DFT results

With HISS, we obtain for Zn substituting for Ga in Y2Ir3Ga (P63/mmc) (1 in 6) a N(E) within ~0.4 eV of E$_F$ of 0.432 states/eV per atom.

Calculations on Cr-site Ni (Ni$_{Cr}$) in YCr$_2$O$_6$ (P-31m, #162) (1 in 6) with GGA-PBEsol yield a N(E) within ~0.4 eV of E$_F$ of 0.450 states/eV per atom, a spin polarisation near the Fermi level of 92.28 %, a total magnetization of the cell of 7 μ_B and a largest atomic spin magnetic moment of 1.346 μ_B.

Calculations on a neutral Pt vacancy (V$_{Pt}$) (next to 12 Pt) in Pt$_7$Ge (Fm-3m, #225) (32-atom cell) with WC yield a N(E) within ~0.4 eV of E$_F$ of 0.973 states/eV per atom.

With HSE, we obtain for a neutral Ga-on-Cu antisite defect (Ga$_{Cu}$) (4-fold site) in YCu$_2$Ga$_2$ (P4/nmm, #129) (30-atom cell) a N(E) within ~0.4 eV of E$_F$ of 0.347 states/eV per atom.

With r2SCAN+SOC, we obtain for B2 PdCu a N(E) within ~0.4 eV of E$_F$ of 0.968 states/eV per atom.

With GGA-PBEsol, we obtain for Co-site Zn (Zn$_{Co}$) (13-fold site) in Ti$_5$Co$_4$Pd (P4/mmm, #123) (1 in 16) a N(E) within ~0.4 eV of E$_F$ of 1.121 states/eV per atom, a spin polarisation near the Fermi level of 12.68 % and a largest atomic spin magnetic moment of 0.903 μ_B.

With GGA-PBEsol, we obtain for BaCaNi4Ge2 (P-6m2) a N(E) within ~0.4 eV of E$_F$ of 0.632 states/eV per atom.

Calculations on TiSe (P-6m2) with HISS yield a N(E) within ~0.4 eV of E$_F$ of 0.144 states/eV per atom.

With GGA-PBEsol, we obtain for GeSi2C2Sn (P1) a N(E) within ~0.4 eV of E$_F$ of 0.150 states/eV per atom.

Calculations on a neutral Ir vacancy (V$_{Ir}$) in SrIr$_2$In$_9$ (P6/mmm, #191) (36-atom cell) with N12 yield a N(E) within ~0.4 eV of E$_F$ of 0.372 states/eV per atom.

With GAM, we obtain for Ga-site Hg (Hg$_{Ga}$) (5-fold site) in Ca$_2$CuGa$_3$Al$_4$ (C222, #21) (1 in 9) a N(E) within ~0.4 eV of E$_F$ of 0.304 states/eV per atom.

With rVV10, we obtain for Sc2Ni4GaGe3 (P-4m2) a N(E) within ~0.4 eV of E$_F$ of 0.621 states/eV per atom.

With GGA-PBEsol, we obtain for Au$_2$GeSb (R-3m, #166) a N(E) within ~0.4 eV of E$_F$ of 0.443 states/eV per atom.

With SCAN, we obtain for SnGe2Si3C2 (Pm) a N(E) within ~0.4 eV of E$_F$ of 0.218 states/eV per atom.

With r2SCAN+SOC, we obtain for In5Al (Fmmm) a N(E) within ~0.4 eV of E$_F$ of 0.415 states/eV per atom.

Calculations on a neutral Al vacancy (V$_{Al}$) (site 2 of 3) in Y$_2$MnPt$_3$Al$_4$ (P-4m2, #115) (30-atom cell) with HSE yield a N(E) within ~0.4 eV of E$_F$ of 0.458 states/eV per atom, a spin polarisation near the Fermi level of -1.76 %, a total magnetization of the cell of 11.01 μ_B and a largest atomic spin magnetic moment of 4.173 μ_B.